DFT results

DFT (LDA) predicts that a bilayer of SnSSe (S-Sn-Se from the bottom) on ZrS2 in AbC BcA stacking (sites lettered from the bottom, anions in capitals, strained to a common lattice) (remark: not checked against measurements) has a valence band edge E_v relative to the vacuum above the top surface of -5.985 eV and an E_CBM − E_vac (top side) of -5.416 eV.
PBEsol with spin-orbit coupling predicts that an NbOI2-type monolayer of NbOClBr (Cl above, Br below) (relaxed from a polar start) (remark: not checked against measurements) has a valence band maximum relative to the vacuum above (at 0.50 of the way from X to S) of -6.005 eV and an Y-valley conduction band edge E_c relative to the vacuum level on the upper side of -5.228 eV.
r²SCAN+rVV10 gives single-layer CuAlP2S6 with the CuInP2S6 structure (relaxed from a polar start, dipole pointing up) (remark: not checked against measurements; another form is lower than the polar one) an absolute K-point VBM position (referenced to the vacuum above) of -5.902 eV and a zone-center conduction-band minimum (CBM) measured from the upper-surface vacuum level of -3.252 eV.
rev-vdW-DF2 gives a bilayer of SnSSe (S-Sn-Se from the bottom) on SnSe2 in AbC AcB stacking (sites lettered from the bottom, anions in capitals, strained to a common lattice) (remark: not checked against measurements) a valence band edge E_v relative to the vacuum above the top surface of -5.822 eV and an E_CBM − E_vac (top side) of -5.401 eV.